transition-state theory on r²SCAN+rVV10 gives the reaction [C2H3O2]* + HfCp2Cl2 → Cl* + [C2H3O2]Hf(C5H5)2Cl (HfCp2Cl2 = dichlorobis(cyclopentadienyl)hafnium) at a full inhibitor layer of acetic acid (bound by AcOH + OH* → C2H3O2* + H2O; 3.4 per nm²) on a-SiO2 (4.1 OH/nm²) (surface cell area 1.45 nm², p = 10 Pa) (remark: not checked against measurements; a spectator ligand has slipped on or left its metal; from a constrained structure, not a true saddle; one patch of a glass that a learned potential made; the slab has a lower form; with estimated vibrations) a log10 of net reaction events per site per second at 150 °C, disregarding competing reactions of -19.5, a log10 of net reaction events per site per second at 250 °C, disregarding competing reactions of -16.4 and a log10 of net reaction events per site per second at 350 °C, disregarding competing reactions of -14.3. transition-state theory on optB88-vdW//r²SCAN+rVV10 predicts that the reaction [C2H3O2]* + Hf(NMe2)4 → NMe2* + [C2H3O2]Hf(NMe2)3* (Hf(NMe2)4 = tetrakis(dimethylamido)hafnium) at a full inhibitor layer of acetic acid (bound by AcOH → C2H3O2* + ½ H2; 7.4 per nm²) on bare tungsten(110) (surface cell area 1.48 nm², p = 10 Pa) (remark: not checked against measurements; from a constrained structure, not a true saddle; the final products' energy is unknown; with estimated vibrations) has a log10 of net reaction events per site per second at 150 °C, disregarding competing reactions of -87.4, a log10 of net reaction events per site per second at 250 °C, disregarding competing reactions of -72.0 and a log10 of net reaction events per site per second at 350 °C, disregarding competing reactions of -61.5. transition-state theory on HSE06-D3(BJ)//r²SCAN+rVV10 gives the reaction SiH3Cl → SiH3* + Cl* (opening one of the surface's Si-Si bonds) on silicon (100) surface, 2×1 dimer reconstruction, with one chlorine atom on each dimer atom (surface cell area 1.18 nm², p = 10 Pa) (remark: r2SCAN+rVV10 missed its lab check on sticking probabilities; the product can fall back, so it assumes a further step that takes 1 s; with estimated vibrations) a log10 of net reaction events per site per second at 150 °C, disregarding competing reactions of -31.6, a log10 of net reaction events per site per second at 250 °C, disregarding competing reactions of -27.7, a log10 of net reaction events per site per second at 350 °C, disregarding competing reactions of -25.3 and a log10 of net reaction events per site per second at 450 °C, disregarding competing reactions of -23.6. transition-state theory on r²SCAN+rVV10 gives the reaction O-H* + HfCl4 → O-HfCl3* + HCl at a full inhibitor layer of 3-hexyne (bound by hexyne + H* → C6H11*; 2.5 per nm²), less one molecule per cell, on a-HfO2 (6.7 OH/nm²) (surface cell area 1.19 nm², p = 10 Pa) (remark: not checked against measurements; one patch of a glass that a learned potential made; with estimated vibrations) a log10 of net reaction events per site per second at 150 °C, disregarding competing reactions of 4.2, a log10 of net reaction events per site per second at 250 °C, disregarding competing reactions of 4.1 and a log10 of net reaction events per site per second at 350 °C, disregarding competing reactions of 4.1.